Simulation summary

Task: estimate the r²SCAN result for the (301) surface of BaLaCuS3 in Pnma.
Answer: γ_surf 0.6 J/m²

Q: What does r²SCAN give for the (100) surface of NbV in Pm-3m?
A: The γ_surf is 2.3 J/m².